Calculated properties

At the RPBE on r2SCAN geometries level, Ti diffusion via vacancies in Au [Fm-3m] (substituting for Au, as a complex with a vacant Au site) (remark: not checked against measurements; sensitive to the numerical settings) shows a peak energy of the highest impurity–vacancy exchange step, measured from the most strongly bound impurity–vacancy pair of 1.09 eV.